Calculations on cubic Ni3BeB in No. 204 with DFT-r2SCAN yield a calculated band-gap energy of 0.00 eV. Calculations on the (310) surface of orthorhombic GeTa4Te4 in No. 72 with r2SCAN+rVV10 yield a surface energy σ of 0.17 J/m^2. Calculations on rhombohedral KSc4Zr4Nb2C9F2 in No. 160 with r2SCAN+rVV10 yield a density of 5.37 g cm⁻³, an E_hull (compound itself excluded from the hull) of 35 meV per atom, an energy of cohesion of 7.00 eV/atom and a density of states at the Fermi energy of 0.13 per eV per atom. With DFT-r2SCAN, we obtain for a neutral O vacancy defect (VO) in orthorhombic PbSc2O4 in No. 62 a total magnetic moment change ΔM upon vacancy formation of 0.00 Bohr magnetons. With DFT-r2SCAN, we obtain for tetragonal BaPd2Zn9 in No. 141 a density of 7.72 g cm⁻³, an E_hull (compound itself excluded from the hull) of 16 meV per atom, an energy of cohesion of 2.30 eV/atom and a density of states at the Fermi energy of 0.52 per eV per atom. With DFT-r2SCAN, we obtain for the (110) surface of orthorhombic NaCaBiWO6 in No. 33 a surface energy σ of 0.39 J/m^2. With DD-RSH-CAM with spin-orbit coupling, we obtain for rhombohedral K2Ba5Mg3H18 in No. 166 an offset of the lowest direct gap above the band gap calculated with DD-RSH-CAM of 0.06 eV. Calculations on a neutral Se vacancy in Y2AlSiSe4 in P-3m1 (Se-rich) with DFT-HSE06 yield an E_form of 3.90 eV.